First-principles data

We ran OFR2 on orthorhombic Au<sub>5</sub>CaGe<sub>2</sub> [Immm, No. 71] (remark: doubtful: it includes the strain energy of another functional's geometry) and found that its formation energy from the elements is -0.26 eV atom⁻¹. We ran PET-MAD-S 1.6 (machine-learned potential) on monoclinic W<sub>4</sub>S<sub>6</sub>TeSe [Pm, No. 6] (remark: doubtful: it includes the strain energy of another functional's geometry) and found that its formation energy from the elements is -0.77 eV atom⁻¹. When tetragonal NiLuSi [I4<sub>1</sub>md, No. 109] is calculated with PBEsol, the formation energy from the elements is -0.82 eV atom⁻¹. We ran HSE06 on rhombohedral ScSbGa<sub>2</sub>O<sub>6</sub> [R3, No. 146] (remark: doubtful: it includes the strain energy of another functional's geometry) and found that its formation energy from the elements is -2.12 eV atom⁻¹.